TiRuPtAl in I-4m2; r²SCAN; average DOS within approximately ±0.4 eV of the Fermi level: 0.297 states/eV per atom; ω_max(Γ) of the simulation cell: 388.7 1/cm
tetragonal ScAlN2 in P4/mmm, +1.2% (001) biaxial strain; PBEsol; strain energy: 3.806 meV per atom; mean in-plane stress (negative in compression): 5.150 GPa
orthorhombic CdHg3SSeTe2 in Amm2; PBEsol; bulk modulus K: 47 GPa
CaLaRu2Sn2 in P4mm; r²SCAN; volume per atom: 24.5 A^3/atom